Simulation summary

Compound	Symmetry	System	Functional	Remark	Surface energy [J m⁻²]
Y$_{4}$InTe$_{3}$	Cmmm	(2 0 1) face	r²SCAN+rVV10	-	0.7
AgZn$_{2}$GaSe$_{4}$	I$\bar{4}$2m	(0 0 1) face	r²SCAN	-	0.5
ordered In$_{0.75}$Al$_{1.25}$O$_{3}$	Ia$\bar{3}$d	(1 0 0) face	r²SCAN	-	1.7
Bi2NiMnO6	P21/c	(11-1) surface	r²SCAN	may be polar	0.9
BaCu2As4	Fddd	(101) surface	r²SCAN	-	0.5
chalcopyrite AgAlS2	I-42d	(211) surface	r²SCAN	-	0.7
Sc$_{3}$BO$_{6}$	Pnma	(1 2 1) face	r²SCAN+rVV10	-	1.6
Sc$_{2}$CoGe$_{2}$	C2/m	(0 0 1) face	r²SCAN	-	1.4
scandium dioxide (ScO$_{2}$)	C2/m	(1 1 $\bar{1}$) face	r²SCAN	-	1.0
PS$_{2}$	P2$_{1}$	(1 0 $\bar{1}$) face	r²SCAN+rVV10	-	0.2
L12 TiRh$_{3}$	-	(1 1 0) face	r²SCAN	-	2.5
MnSi$_{2}$O$_{6}$	P4$_{2}$/mnm	(1 0 0) face	r²SCAN+U	-	1.3
Mg$_{3}$Te$_{2}$Se	Cmc2$_{1}$	(3 1 0) face	r²SCAN+rVV10	-	0.5
K$_{4}$Fe$_{2}$O$_{5}$	P2$_{1}$/c	(1 0 0) face	r²SCAN	-	0.4
HfSnO4	Pmma	(001) surface	r²SCAN	-	1.3
PrNHCl	Pnma	(1 0 0) face	r²SCAN+rVV10	-	0.6